Calculated properties

the reaction Mo(N(CH3)2)* → Mo* + N(CH3)2* on Mo(110) precovered with 10.7 O per nm² (1.12 nm² cell) was studied in harmonic transition-state theory on rev-vdW-DF2 (remark: this method missed its lab check on clean surfaces' barriers; the layer has a lower arrangement that the search missed; the barrier may be too high, as the path starts above the reactants' lowest state; the layer rearranges into a higher form than its reference, and a lower one may exist), where its log10 of the reverse reaction rate per site in s⁻¹ at unit coverages and 300 °C equals 2.6. the elementary reaction SiH4* → SiH3* + H* on the Si-terminated (111) surface of C54-phase TiSi2 at a preadsorbed Cl coverage of 7.3 nm⁻² (1.36 nm² cell) was studied in harmonic transition-state theory on optB88-vdW//rev-vdW-DF2 (remark: the same calculation in rev-vdW-DF2 missed its lab check on clean surfaces' barriers; the surface itself rearranges; the layer rearranges into a lower form than its reference; an adsorbed state may be short-lived; the layer has a lower arrangement that the search missed; counts from the reactant's rearranged layer; the top may be too high, as its layer is in a higher form than the reactant's; may include a further rebuilding of the surface), where its log10 of the reverse reaction rate per site in s⁻¹ at unit coverages and 300 °C equals 1.9.